Formula, Space group, System, Theory, γ_surf [J/m2]
(0 1 0) SnGeO₄ surface, P2₁/c, 7.0 Å film, PBE, 0.9